Task: estimate the DD-RSH-CAM result for a Gd substitutional on In (Gd_In) in ordered In0.125Al0.875N in Cm (chemically ordered alloy) (remark: 4f levels left out).
Answer: (+/0) charge transition level above the VBM 0.96 eV and (+/0) charge transition level below the CBM 4.27 eV

Task: estimate the rev-vdW-DF2 result for the surface reaction Si(CH3)(OH)_ads → CH3_ads + SiOH_ads over Mo(110) (remark: not checked against measurements).
Answer: energy change of the surface reaction, each species adsorbed on its own -0.46 eV

Q: What does PBE0-D3(BJ)/SMD//B3LYP-D4 with no outer waters give for the aqueous conversion of [Sr(C6H4O2)(H2O)6] (distorted dodecahedral, singlet, ligand bound by 2 phenolic O) to [Sr(C6H5O2)(OH)(H2O)6] (capped square antiprismatic, singlet, ligand bound by 1 phenolic O and 1 phenolic OH, protonated at coordinated phenolic O) (balanced by liquid water; ligand, in any protonation state: catecholate) (remark: not checked against measurements)?
A: The ΔG° at 25 °C is 29.6 kJ/mol.

Q: What does B2GP-PLYP-D3(BJ)//ωB97X-D3(BJ) give for the gas-phase dissociation Rh(CO)(CNMe) → Rh(CNMe) + CO (CNMe: methyl isocyanide) (remark: not checked against measurements)?
A: The dissociation energy at 0 K is 1.95 eV.

Task: estimate the DFT-HSE06 result for a W vacancy in a stack of amorphous HfO2 between W(110) electrodes with 6.2 more O per nm² (at interface 1 in the electrode's terminating plane, bound to 2 O + 6 W, defect density 8.8×10¹³ per cm²) (remark: one site in one model; includes a wider rearrangement of the stack; a hybrid's energy for a metal is a doubtful reference; not checked against measurements).
Answer: formation energy at the electrode's Fermi level (against bcc W) 0.62 eV

Q: What does HSE06 on r²SCAN geometries give for an Mo atom inserted into amorphous Ta2O5 (q = +2, E_F = E_g/2 above the VBM, average of the lowest-energy sites of all cells) (remark: not checked against measurements; a learned potential made the glass)?
A: The solution energy with a gas-phase Mo atom as reference is -5.73 eV.

Q: What does ωB97M-V//ωB97X-D3(BJ) give for the gas-phase ligand exchange MoCp2Cl2 + AlH3 → MoHCp2Cl + AlH2Cl (remark: not checked against measurements)?
A: The enthalpy of reaction at 298 K is -115.9 kJ/mol, the reaction Gibbs energy Δ_rG at 100 °C and 1 bar is -117.6 kJ/mol, the reaction Gibbs energy Δ_rG at 200 °C and 1 bar is -118.0 kJ/mol, the reaction Gibbs energy Δ_rG at 300 °C and 1 bar is -118.4 kJ/mol and the reaction Gibbs energy Δ_rG at 400 °C and 1 bar is -118.7 kJ/mol.

Q: What does ωB97M-V//ωB97X-D3(BJ) give for the gas-phase oxidative addition Ru(C2H5)Cp(CO) + SiH2Cl2 → Ru(SiH2Cl)(C2H5)CpCl(CO) (remark: this method missed its lab check on activation energies; part of the path wasn't followed, so the barrier may be higher)?
A: The enthalpy of the singlet transition state relative to the separated reactants at 298 K is 14.2 kJ/mol.